Simulation summary

r2SCAN+U predicts that orthorhombic Cr1 Li2 O4 Ti1 [No. 62] has a Cr–O nearest-neighbor distance of 1.98 angstrom, a Ti–O nearest-neighbor distance of 2.01 angstrom and a Li–O nearest-neighbor distance of 2.09 angstrom.
r2SCAN+U predicts that triclinic Mn6 O23 Sr12 [No. 2] has a Mn–O nearest-neighbor distance of 1.86 angstrom and a Sr–O nearest-neighbor distance of 2.44 angstrom.
DFT-r2SCAN gives MnPd3Zn2 [Cmmm] a Pd–Zn nearest-neighbor distance of 2.62 angstrom and a Mn–Pd nearest-neighbor distance of 2.69 angstrom.
r2SCAN+U predicts that cubic O6 Pu1 Rb2 Y1 [No. 225] has a Pu–O nearest-neighbor distance of 2.01 angstrom, an Y–O nearest-neighbor distance of 2.27 angstrom and a Rb–O nearest-neighbor distance of 3.03 angstrom.